{"formula": "Ac1 Bi2 Cs3 O6", "sg": "P-3m1, no. 164", "xc": "r2SCAN+rVV10", "mean atomic volume [Å^3/atom]": 24}
{"formula": "As1 O5 Pu1 Rb1", "sg": "C2/c, no. 15", "xc": "r2SCAN shifted to the HSE06 gap", "calculated offset of the absorption onset above the band gap [eV]": 0.42, "optical absorption edge at 10 μm⁻¹ (direct transitions only) [eV]": 3.24, "direct absorption coefficient at 589 nm [per μm]": 0.00, "η_max of an ideal 0.5 μm thick solar cell (direct transitions only) [%]": 3.0}
{"formula": "LiHg2I", "sg": "Cmcm", "xc": "HSE06", "calculated band gap with SOC [eV]": 0.00}
{"formula": "Au1 Ga1 Zr2", "sg": "P4/mmm, no. 123", "xc": "r²SCAN", "average QTAIM atomic volume of Zr [Å3]": 15.7, "average QTAIM atomic volume of Au [Å3]": 23.6, "average QTAIM atomic volume of Ga [Å3]": 20.9}
{"formula": "LaZn7Al5", "sg": "Imm2", "xc": "r²SCAN", "L* (CIELAB colour)": 89, "colour parameter a*": 1, "b* coordinate in CIELAB colour space": 1, "C*": 1}
{"formula": "Co6 Fe1 Pt1", "sg": "C2/m, no. 12", "xc": "r²SCAN", "electron occupation of the 3d subshell per iron atom": 6.7, "centroid of the occupied Fe 3d PDOS (EF = 0) [eV]": -3.02, "electron occupation of the 3d subshell per cobalt atom": 7.7, "centroid of the occupied Co 3d PDOS (EF = 0) [eV]": -2.84, "electron occupation of the 5d subshell per platinum atom": 9.0, "centroid of the occupied Pt 5d PDOS (EF = 0) [eV]": -4.34}
{"formula": "Ag1 Al1 Au1 Sc1", "sg": "F-43m, no. 216", "xc": "r²SCAN", "average QTAIM atomic volume of Sc [Å3]": 10.6, "average QTAIM atomic volume of Ag [Å3]": 21.1, "average QTAIM atomic volume of Au [Å3]": 26.8, "average QTAIM atomic volume of Al [Å3]": 11.6}
{"formula": "Au1 La2 Pd1 Rh1", "sg": "P2_1/m, no. 11", "xc": "r²SCAN", "DOS at EF [per eV per atom]": 0.71}